Calculated properties

CuAlSnS$_{4}$(110) (P4$_{1}$22) | r2SCAN | γ$_{surf}$ 0.51 J m⁻²
Fe$_{4}$CoAl$_{2}$(11-23) (R3m) | r2SCAN | γ$_{surf}$ 2.28 J m⁻²
TiFeSb(110) (F-43m) | r2SCAN | γ$_{surf}$ 1.52 J m⁻²
Cu$_{5}$Cr$_{2}$O$_{10}$(01-2) (P-1) | r²SCAN+U+rVV10 (remark: perhaps lowered by a distortion) | γ$_{surf}$ 0.69 J m⁻²
LiY3Zn2 (P-3m1), (01-13) surface | r2SCAN | γ$_{surf}$ 1.19 J m⁻²
NdIrSi$_{3}$(112) (I4mm) | r2SCAN | γ$_{surf}$ 1.41 J m⁻²
CuZn$_{3}$InS$_{5}$(100) (Cm) | r2SCAN (remark: may be polar) | γ$_{surf}$ 0.54 J m⁻²
Hf5Ga3 (P63/mcm), (21-32) surface | r2SCAN | γ$_{surf}$ 2.09 J m⁻²
AgCuZnSiTe$_{4}$(001) (I-4) | r2SCAN | γ$_{surf}$ 0.33 J m⁻²
Nd$_{3}$FeO$_{6}$(110) (Cmc2$_{1}$) | r²SCAN+U | γ$_{surf}$ 1.02 J m⁻²
BiO2 (C2/c), (20-1) surface | r2SCAN | γ$_{surf}$ 0.88 J m⁻²
VMo$_{12}$Si$_{23}$(011) (P1) | r2SCAN | γ$_{surf}$ 2.00 J m⁻²